Calculations on Pt8Bi [C2/m] with GGA-PBEsol yield a density of states within about 0.4 eV of the Fermi energy of 1.064 states/eV per atom. Calculations on a neutral Al-site vacancy in Ta4Mn5Al [No. 123] (periodic cell with 40 atoms) with r²SCAN+rVV10 yield a density of states within about 0.4 eV of the Fermi energy of 0.478 states/eV per atom, a spin polarization near EF of -7.30 % and a largest on-site spin moment of 2.872 Bohr magnetons. With r²SCAN+rVV10, we obtain for ordered Mn3Si0.75Ge0.25 [No. 221] (remark: doubtful: the cell isn't fully relaxed) a density of states within about 0.4 eV of the Fermi energy of 0.523 states/eV per atom, a spin polarization near EF of 98.58 %, a largest on-site spin moment of 3.045 Bohr magnetons and an enthalpy of mixing ΔH_mix from the Fm-3m end members Mn3Ge and Mn3Si of -79.73 meV/atom. With N12, we obtain for Hf5ZnSb3 [No. 193] a density of states within about 0.4 eV of the Fermi energy of 0.472 states/eV per atom. With rev-vdW-DF2, we obtain for a Ca substitutional on Mg in ordered SrMg0.5Zn0.5 [No. 160] (1 of 7 replaced) a density of states within about 0.4 eV of the Fermi energy of 0.945 states/eV per atom. Calculations on a neutral W-site vacancy (14-fold site) in Nb3W2Mo [No. 99] (periodic cell with 24 atoms) with vdW-DF3-opt1 yield a density of states within about 0.4 eV of the Fermi energy of 0.820 states/eV per atom. With GGA-PBEsol, we obtain for a Sc substitutional on Y in YRuAl11 [No. 12] (1 of 4 replaced) a density of states within about 0.4 eV of the Fermi energy of 0.432 states/eV per atom. With TPSS, we obtain for HfFe2Al [No. 123] a density of states within about 0.4 eV of the Fermi energy of 0.924 states/eV per atom, a spin polarization near EF of -46.57 % and a largest on-site spin moment of 0.454 Bohr magnetons. With r²SCAN+D3(BJ), we obtain for TiIr2In [No. 123] a density of states within about 0.4 eV of the Fermi energy of 0.388 states/eV per atom. With r²SCAN, we obtain for Co6Ni7Cu [No. 156] a density of states within about 0.4 eV of the Fermi energy of 0.908 states/eV per atom, a spin polarization near EF of -69.21 % and a largest on-site spin moment of 1.985 Bohr magnetons. Calculations on neutral antisite Ga on the As sublattice in Ga4NP2As [No. 156] (periodic cell with 32 atoms) with vdW-DF-C09 yield a density of states within about 0.4 eV of the Fermi energy of 0.071 states/eV per atom. With HSE, we obtain for a neutral S-on-Pt antisite in PtSTe [C2/m] (36-atom cell) a density of states within about 0.4 eV of the Fermi energy of 0.175 states/eV per atom. With r²SCAN, we obtain for a neutral W-site vacancy (site 1 of 2) in W2Ir3Co3 [No. 187] (periodic cell with 24 atoms) a density of states within about 0.4 eV of the Fermi energy of 0.846 states/eV per atom, a spin polarization near EF of -27.74 %, a total spin moment per cell of 12.55 Bohr magnetons and a largest on-site spin moment of 1.580 Bohr magnetons. With GGA-PBEsol, we obtain for Ti substituting for In (4-fold site) in In3S4 [I41/amd] (1 in 12) a density of states within about 0.4 eV of the Fermi energy of 0.382 states/eV per atom, a spin polarization near EF of 6.01 %, a total spin moment per cell of 1.042 Bohr magnetons and a largest on-site spin moment of 0.524 Bohr magnetons. Calculations on Sr3Si5 [P31m] with HSE03 yield a density of states within about 0.4 eV of the Fermi energy of 0.256 states/eV per atom. Calculations on a neutral Yb-site vacancy in cubic Yb4As3 (periodic cell with 28 atoms) with HSE yield a density of states within about 0.4 eV of the Fermi energy of 0.531 states/eV per atom. With vdW-DF3-opt2, we obtain for VSi2 [No. 139] a density of states within about 0.4 eV of the Fermi energy of 0.433 states/eV per atom. Calculations on CaYPd6 [P4/mmm] with HSE yield a density of states within about 0.4 eV of the Fermi energy of 0.351 states/eV per atom. Calculations on a Cr substitutional on Fe in MgFeC2O6 [No. 148] (1 of 4 replaced) with AM05 yield a density of states within about 0.4 eV of the Fermi energy of 0.371 states/eV per atom, a spin polarization near EF of -62.20 %, a total spin moment per cell of 15.75 Bohr magnetons and a largest on-site spin moment of 3.558 Bohr magnetons. Calculations on a Sn substitutional on Nb (site 2 of 3) in TiNb7 [No. 139] (1 of 28 replaced) with r²SCAN yield a density of states within about 0.4 eV of the Fermi energy of 1.294 states/eV per atom. Calculations on a neutral Sr-site vacancy in SrPd2Ga [No. 194] (periodic cell with 32 atoms) with r²SCAN+SOC yield a density of states within about 0.4 eV of the Fermi energy of 0.419 states/eV per atom. With r²SCAN, we obtain for Ca2LaSe3 [No. 164] a density of states within about 0.4 eV of the Fermi energy of 0.291 states/eV per atom. With AM05, we obtain for a Se substitutional on Te in Pd2BiTe3 [No. 164] (1 of 18 replaced) a density of states within about 0.4 eV of the Fermi energy of 0.495 states/eV per atom. Calculations on a neutral Co-site vacancy (site 7 of 7) in PdCo7Si2Ge2 [No. 6] (periodic cell with 24 atoms) with HSE (remark: doubtful: the cells may be in different spin or electronic states, so their differences needn't come from the stated change) yield a density of states within about 0.4 eV of the Fermi energy of 0.227 states/eV per atom, a spin polarization near EF of 3.62 %, a total spin moment per cell of 15.26 Bohr magnetons and a largest on-site spin moment of 1.999 Bohr magnetons.